Computed values

r²SCAN+rVV10 with HSE06 band edges run on SrFI/GeH van der Waals heterostructure finished: barrier height for electrons going from the bottom layer to the top layer = 1.40 eV
r²SCAN+rVV10 with HSE06 band edges run on BN/BiClTe van der Waals heterostructure finished: barrier height for electrons going from the bottom layer to the top layer = 3.34 eV
r²SCAN+rVV10 with HSE06 band edges run on BiOCl/MgAl2Se4 van der Waals heterostructure finished: barrier height for electrons going from the bottom layer to the top layer = -1.46 eV
r²SCAN+rVV10 with HSE06 band edges run on HfSSe/MoSe2 van der Waals heterostructure finished: barrier height for electrons going from the bottom layer to the top layer = -0.939 eV